Simulation summary

crystal  symmetry  case  functional  smallest ħω of the three localized C modes in a rigid host lattice [meV]  C LVM energy (middle of 3 modes, fixed host) [meV]  ħω_max of the three C modes (fixed host) [meV]
tetragonal Ti2N  P4_2/mnm, no. 136  carbon interstitial, alternative low-energy site, C coordinated by 6 Ti, 1.78 Å from the nearest ideal Ti position  DFT (r2SCAN)  55  75  98
hexagonal TaN  P-6m2, no. 187  C trapped at a vacancy of N, C adjacent to 6 Ta  DFT (r2SCAN)  79  79  86